Computed values

gaseous SeHI, name: hydridoiodoselenium by CCSD(T)//ωB97X-D3(BJ) (remark: not checked against measurements) -> vertical ionization energy 8.91 eV, adiabatic ionization energy 8.93 eV, adiabatic electron affinity 1.86 eV
gaseous HfCl2(OiPr), name: dichloro(isopropoxo)hafnium by r²SCAN-D4//ωB97X-D3(BJ) (remark: not checked against measurements) -> vertical ionization energy 7.34 eV, adiabatic ionization energy 6.96 eV, vertical electron affinity 0.72 eV, adiabatic electron affinity 0.74 eV, anion vertical detachment energy 0.85 eV
gaseous SnCl4(SMe2), name: tetrachloro(dimethyl sulfide)tin by ωB97M-V//ωB97X-D3(BJ) (remark: not checked against measurements) -> vertical ionization energy 10.03 eV, adiabatic ionization energy (the cation is in loosely held pieces) 8.67 eV, vertical electron affinity 1.06 eV, adiabatic electron affinity 2.29 eV, anion vertical detachment energy 3.26 eV
gaseous YBr, name: yttrium monobromide by B2GP-PLYP-D3(BJ)//ωB97X-D3(BJ) (remark: not checked against measurements) -> vertical ionization energy 6.49 eV, adiabatic ionization energy 6.47 eV, adiabatic electron affinity 0.57 eV, anion vertical detachment energy 0.65 eV
gaseous HfI, name: hafnium monoiodide by PBE0-D3(BJ)//ωB97X-D3(BJ) (remark: not checked against measurements; includes a large, rough spin-orbit shift) -> vertical ionization energy 6.77 eV, adiabatic ionization energy 6.72 eV
gaseous YCl2Br, name: bromodichloroyttrium by B2GP-PLYP-D3(BJ)//ωB97X-D3(BJ) (remark: not checked against measurements) -> vertical ionization energy 10.90 eV, adiabatic ionization energy 10.19 eV, vertical electron affinity 1.44 eV, adiabatic electron affinity 1.57 eV, anion vertical detachment energy 1.71 eV
gaseous MoOF3, name: trifluorooxomolybdenum by ωB97M-V//ωB97X-D3(BJ) (remark: not checked against measurements) -> vertical ionization energy 9.92 eV, adiabatic ionization energy 9.24 eV, vertical electron affinity 1.50 eV, adiabatic electron affinity 2.38 eV, anion vertical detachment energy 3.18 eV
gaseous Ru(dmbd)(CO)3, name: tricarbonyl(2,3-dimethylbutadiene)ruthenium by B2GP-PLYP-D3(BJ)//ωB97X-D3(BJ) (remark: not checked against measurements) -> vertical ionization energy 8.33 eV, adiabatic ionization energy 7.66 eV, adiabatic electron affinity (the anion is rearranged) 0.37 eV, anion vertical detachment energy (the anion is rearranged) 2.20 eV
gaseous ZrF(OH)3, name: fluorotrihydroxozirconium by CCSD(T)//ωB97X-D3(BJ) (remark: not checked against measurements) -> vertical ionization energy 11.63 eV, adiabatic ionization energy 10.97 eV
gaseous IO2, name: iodine dioxide by ωB97M-V//ωB97X-D3(BJ) (remark: not checked against measurements; spin-contaminated) -> vertical ionization energy 10.04 eV, adiabatic ionization energy 10.02 eV
gaseous InOBr, name: bromooxoindium by ωB97M-V//ωB97X-D3(BJ) (remark: not checked against measurements) -> vertical ionization energy 9.37 eV, adiabatic ionization energy (the cation is rearranged) 8.55 eV, vertical electron affinity 1.03 eV, adiabatic electron affinity 2.14 eV
gaseous GaEt, name: ethylgallium by B2GP-PLYP-D3(BJ)//ωB97X-D3(BJ) -> vertical ionization energy 7.56 eV
gaseous IrH(PF3)3, name: hydridotris(trifluorophosphine)iridium by B2GP-PLYP-D3(BJ)//ωB97X-D3(BJ) (remark: not checked against measurements) -> vertical ionization energy 9.20 eV, adiabatic ionization energy 8.57 eV, vertical electron affinity 1.26 eV, adiabatic electron affinity 2.15 eV, anion vertical detachment energy 3.30 eV
gaseous AsH(NMe2), name: (dimethylamido)hydridoarsenic by r²SCAN-D4//ωB97X-D3(BJ) (remark: not checked against measurements) -> vertical ionization energy 6.94 eV, adiabatic ionization energy 6.83 eV, vertical electron affinity 0.30 eV, adiabatic electron affinity 0.83 eV, anion vertical detachment energy 1.15 eV
gaseous SnFI, name: fluoroiodotin by CCSD(T)//ωB97X-D3(BJ) (remark: not checked against measurements) -> vertical ionization energy 9.60 eV, adiabatic ionization energy 9.19 eV, adiabatic electron affinity 1.54 eV
gaseous ZrCl3(OPh), name: trichloro(phenoxo)zirconium by ωB97M-V//ωB97X-D3(BJ) (remark: not checked against measurements) -> vertical ionization energy 8.93 eV, adiabatic ionization energy 8.46 eV, vertical electron affinity 0.60 eV, adiabatic electron affinity 1.37 eV, anion vertical detachment energy 2.24 eV
gaseous SiMe2(NH2), name: amidodimethylsilicon by PBE0-D3(BJ)//ωB97X-D3(BJ) (remark: not checked against measurements) -> vertical ionization energy 6.84 eV, adiabatic ionization energy 5.73 eV, vertical electron affinity 0.02 eV, adiabatic electron affinity 0.62 eV, anion vertical detachment energy 1.36 eV
gaseous AlCl3(thf), name: trichloro(tetrahydrofuran)aluminium by B2GP-PLYP-D3(BJ)//ωB97X-D3(BJ) (remark: not checked against measurements) -> vertical ionization energy 10.74 eV, adiabatic ionization energy 9.90 eV
gaseous SiCpH, name: (cyclopentadienyl)hydridosilicon by B2GP-PLYP-D3(BJ)//ωB97X-D3(BJ) (remark: not checked against measurements) -> vertical ionization energy 8.28 eV, adiabatic ionization energy 7.44 eV, vertical electron affinity 0.07 eV, adiabatic electron affinity (the anion is rearranged) 0.49 eV, anion vertical detachment energy (the anion is rearranged) 1.10 eV
gaseous GeH3(NHMe), name: (methylamino)germane by CCSD(T)//ωB97X-D3(BJ) (remark: not checked against measurements) -> vertical ionization energy 8.99 eV, adiabatic ionization energy 8.34 eV
gaseous Sn(OMe)2, name: dimethoxotin by ωB97M-V//ωB97X-D3(BJ) (remark: not checked against measurements) -> vertical ionization energy 9.41 eV, adiabatic ionization energy (the cation is rearranged) 8.35 eV, vertical electron affinity 0.35 eV, adiabatic electron affinity 0.68 eV, anion vertical detachment energy 1.04 eV
gaseous Rh(acac)(C4H6), name: (acetylacetonato)(butadiene)rhodium by PBE0-D3(BJ)//ωB97X-D3(BJ) (remark: not checked against measurements) -> vertical ionization energy 7.32 eV, adiabatic ionization energy 7.10 eV, adiabatic electron affinity 0.25 eV, anion vertical detachment energy 1.06 eV
gaseous HOCO, name: hydroxyformyl radical by PBE0-D3(BJ)//ωB97X-D3(BJ) (remark: not checked against measurements) -> vertical ionization energy 10.31 eV, vertical electron affinity 0.78 eV, anion vertical detachment energy 1.93 eV
gaseous GaO, name: gallium monoxide by PBE0-D3(BJ)//ωB97X-D3(BJ) (remark: not checked against measurements) -> vertical ionization energy 10.01 eV, adiabatic ionization energy 9.78 eV, vertical electron affinity 2.40 eV, anion vertical detachment energy 2.40 eV
gaseous MoCl3(OEt), name: trichloro(ethoxo)molybdenum by ωB97M-V//ωB97X-D3(BJ) (remark: not checked against measurements) -> vertical ionization energy 8.48 eV, adiabatic ionization energy 8.08 eV, vertical electron affinity 1.47 eV, adiabatic electron affinity 2.49 eV, anion vertical detachment energy 3.34 eV
gaseous Zn(CF3)2, name: bis(trifluoromethyl)zinc by ωB97M-V//ωB97X-D3(BJ) -> vertical ionization energy 11.27 eV
gaseous HfCpF2, name: (cyclopentadienyl)difluorohafnium by ωB97M-V//ωB97X-D3(BJ) (remark: not checked against measurements) -> vertical ionization energy 6.81 eV, adiabatic ionization energy 6.69 eV, vertical electron affinity 0.39 eV, adiabatic electron affinity 0.47 eV, anion vertical detachment energy 0.51 eV
gaseous PF4, name: phosphorus tetrafluoride by B2GP-PLYP-D3(BJ)//ωB97X-D3(BJ) (remark: not checked against measurements) -> vertical ionization energy 10.72 eV, adiabatic ionization energy 7.54 eV, vertical electron affinity 1.55 eV, adiabatic electron affinity 2.98 eV, anion vertical detachment energy 4.32 eV
gaseous GeMe2, name: dimethylgermanium by ωB97M-V//ωB97X-D3(BJ) (remark: not checked against measurements; a structure keeps a stray imaginary mode) -> vertical ionization energy 8.25 eV, adiabatic ionization energy 7.84 eV, vertical electron affinity 0.38 eV, adiabatic electron affinity 0.46 eV
gaseous CF2Cl2, name: dichlorodifluoromethane by r²SCAN-D4//ωB97X-D3(BJ) (remark: this method's mean absolute error is over its lab check's limit) -> vertical ionization energy 11.67 eV
gaseous ReO3Me, name: methyltrioxorhenium by CCSD(T)//ωB97X-D3(BJ) -> vertical ionization energy 11.96 eV
gaseous ZnEt(NHMe), name: ethyl(methylamido)zinc by ωB97M-V//ωB97X-D3(BJ) (remark: not checked against measurements) -> vertical ionization energy 8.01 eV, adiabatic ionization energy 7.77 eV